First-principles data

an In (101) coating on TiO2 (101) (anatase type) was studied in r2SCAN+rVV10 (remark: this method failed a lab check: a work of adhesion's change between two substrates), where its work of separation (WoS) equals 0.550 J/m2, its work of adhesion (capped at twice the metal surface energy) equals 0.545 J/m2 and its angle of contact equals 86.9 deg. Within r2SCAN+rVV10, LaOCl (001) [P4/nmm] deposited on Cu2O (110) [Pn-3m] is found to have a minimum distance across the interface d_min of 2.20 Å and an interfacial dipole shift of -0.904 eV. the GaAs/Al0.125Ga0.875As0.9375P0.0625 interface (substrate: GaAs(001)) was studied in HSE06 + SOC, where its barrier height for electrons going from GaAs to Al0.125Ga0.875As0.9375P0.0625 equals 0.0953 eV, its barrier height for holes going from GaAs to Al0.125Ga0.875As0.9375P0.0625 equals 0.0916 eV, its computed Eg(GaAs) equals 1.30 eV and its computed Eg(Al0.125Ga0.875As0.9375P0.0625) equals 1.49 eV. Au (111) [Fm-3m] deposited on CuAlS2 (101) [I-42d] was studied in r2SCAN+rVV10 (remark: this method failed a lab check: work of separation), where its work of interfacial separation equals 1.05 J/m2. Within r2SCAN+rVV10, CdS (10-10) [P6_3mc] deposited on GeS2 (001) [P2_1/c] is found to have a work of interfacial separation of 0.234 J/m2, a minimum distance across the interface d_min of 2.98 Å and an interfacial dipole shift of 0.441 eV. BaMgF4 (010) [Cmc2_1]/Cu2O (110) [Pn-3m] was studied in r2SCAN+rVV10 with HSE06 band edges, where its barrier height for holes going from BaMgF4 to Cu2O equals -5.20 eV and its barrier height for electrons going from Cu2O to BaMgF4 equals 2.31 eV. Within r2SCAN+rVV10, a RuAl (110) coating on rhombohedral perovskite-type LaAlO3 (10−10) is found to have an interfacial distance of 1.53 Å. Si0.9375Sn0.0625/Si0.28125Ge0.71875 on Si(001) was studied in HSE06 + SOC, where its barrier height for electrons going from Si0.9375Sn0.0625 to Si0.28125Ge0.71875 equals 0.284 eV, its barrier height for holes going from Si0.9375Sn0.0625 to Si0.28125Ge0.71875 equals -0.499 eV, its computed Eg(Si0.9375Sn0.0625) equals 0.846 eV and its computed Eg(Si0.28125Ge0.71875) equals 0.630 eV. Within HSE06 + SOC, the Al0.125Ga0.875As0.875Sb0.125/GaAs1−xSbx (x = 0.125) interface (substrate: GaAs0.875Sb0.125(001)) is found to have a barrier height for electrons going from Al0.125Ga0.875As0.875Sb0.125 to GaAs0.875Sb0.125 of -0.143 eV, a barrier height for holes going from Al0.125Ga0.875As0.875Sb0.125 to GaAs0.875Sb0.125 of -0.0657 eV, a computed Eg(Al0.125Ga0.875As0.875Sb0.125) of 1.20 eV and a computed Eg(GaAs0.875Sb0.125) of 0.993 eV. Within r2SCAN+rVV10, AgAlSe2 (110) [I-42d] deposited on AlAs (110) [F-43m] is found to have a work of interfacial separation of 0.691 J/m2, a minimum distance across the interface d_min of 2.39 Å and an interfacial dipole shift of 0.0997 eV. the MgxZn1−xO (x = 0.3125)/CdxZn1−xO (x = 0.0625) interface (substrate: Cd0.0625Zn0.9375O(0001)) was studied in HSE06 + SOC (remark: this method failed a lab check: barrier for holes), where its barrier height for holes going from Mg0.3125Zn0.6875O to Cd0.0625Zn0.9375O equals -0.278 eV. Ca2SnO4 (010) [Pbam] deposited on ScAl3N4 (010) [Cm] [wurtzite (11-20)] was studied in r2SCAN+rVV10, where its work of interfacial separation equals 2.22 J/m2, its minimum distance across the interface d_min equals 1.78 Å and its interfacial dipole shift equals -0.479 eV. Sn (100) [I4_1/amd] deposited on Bi4Se3 (0001) [R-3m] was studied in r2SCAN+rVV10, where its work of interfacial separation equals 0.535 J/m2, its minimum distance across the interface d_min equals 3.25 Å and its contact potential difference Φ(Sn) − Φ(Bi4Se3) equals -0.256 eV. SnO on antimonene was studied in r2SCAN+rVV10 with HSE06 band edges, where its barrier height for electrons going from antimonene to SnO equals 1.20 eV. TiS2 (0001) [P-3m1]/SnF4 (001) [I4/mmm] was studied in r2SCAN+rVV10 with HSE06 band edges, where its barrier height for holes going from TiS2 to SnF4 equals 5.48 eV and its barrier height for electrons going from SnF4 to TiS2 equals 0.551 eV. Within r2SCAN+rVV10, a Cu (111) coating on rock salt-type KCl (001) (remark: this method failed a lab check: a work of adhesion's change between two substrates) is found to have a work of separation (WoS) of 0.390 J/m2, a work of adhesion (capped at twice the metal surface energy) of 0.393 J/m2 and an angle of contact of 142 deg.